| Crystal | Symmetry | System | measured | Method | Result |
|---|---|---|---|---|---|
| Nb3Ni4 | I4/mmm | +0.75% biaxial strain in the (110) plane | - | DFT-r2SCAN | mean density of states in a window of roughly ±0.2 eV centred on EF 0.608 states/eV per atom; energy difference ΔE with respect to the unstrained lattice 1.549 meV atom⁻¹; average in-plane normal stress (+ tensile, − compressive) 2.696 GPa |
| Mn5Pd | Amm2 | - | - | WC | mean density of states in a window of roughly ±0.2 eV centred on EF 1.263 states/eV per atom |
| dihafnium silicide | I4/mcm | ε = +3% along [100], all other strain components zero | - | WC | mean density of states in a window of roughly ±0.2 eV centred on EF 0.421 states/eV per atom |
| FePt8 | I4/mmm | - | - | DFT-r2SCAN | mean density of states in a window of roughly ±0.2 eV centred on EF 0.847 states/eV per atom; spin polarization around the Fermi energy -0.52 %; largest local spin magnetic moment μ_spin 3.534 Bohr magnetons |
| Nb7Ge | I4/mmm | uniaxially strained by +3% along [110] | - | SOGGA | mean density of states in a window of roughly ±0.2 eV centred on EF 1.145 states/eV per atom |
| TaMoCo3Cu | R3m | - | - | WC | mean density of states in a window of roughly ±0.2 eV centred on EF 1.634 states/eV per atom; spin polarization around the Fermi energy -31.94 %; largest local spin magnetic moment μ_spin 1.062 Bohr magnetons |
| Hf3Zr3GeSi2 | P-62m | +1.5% biaxial strain parallel to (11-20), zero out-of-plane strain | - | DFT-r2SCAN | mean density of states in a window of roughly ±0.2 eV centred on EF 0.501 states/eV per atom; energy difference ΔE with respect to the unstrained lattice 8.401 meV atom⁻¹; average in-plane normal stress (+ tensile, − compressive) 4.358 GPa |
| CdRuNi2C | P4/mmm | - | - | DFT-HSE06 | mean density of states in a window of roughly ±0.2 eV centred on EF 0.111 states/eV per atom; GH 107.2 GPa; Hill Young's modulus EH 276.4 GPa; elastic stiffness coefficient c11 327.5 GPa; elastic stiffness coefficient c12 148.8 GPa; elastic stiffness coefficient c13 126.7 GPa |
| TaPt5 | P-62m | - | - | r2SCAN-L | mean density of states in a window of roughly ±0.2 eV centred on EF 0.710 states/eV per atom |
| Nb3CrAl2C2 | P3m1 | - | - | DFT-PBEsol | mean density of states in a window of roughly ±0.2 eV centred on EF 0.436 states/eV per atom; GH 122.3 GPa; Hill Young's modulus EH 301.1 GPa; elastic stiffness coefficient c11 335.9 GPa; elastic stiffness coefficient c12 97.80 GPa; elastic stiffness coefficient c13 126.5 GPa |
| PbRhF6 | R-3m | - | - | DFT-PBEsol | mean density of states in a window of roughly ±0.2 eV centred on EF 0.745 states/eV per atom; spin polarization around the Fermi energy -90.09 %; largest local spin magnetic moment μ_spin 0.641 Bohr magnetons |
| uranium metal | Cmcm | - | shear modulus = 83.4 GPa (polycrystal, 298 K, β-treated), Young's modulus = 207 GPa (298 K, wrought, annealed), Poisson's ratio = 0.252 (polycrystal), longitudinal speed of sound = 3370 m/s (293 K) | DFT-PBEsol | mean density of states in a window of roughly ±0.2 eV centred on EF 2.056 states/eV per atom; average Fermi velocity 2.871 10⁵ m/s; GH 127.2 GPa; Hill Young's modulus EH 305.6 GPa; polycrystalline Poisson's ratio ν (Hill average) 0.202; vL (polycrystal) 4.052 km s⁻¹ |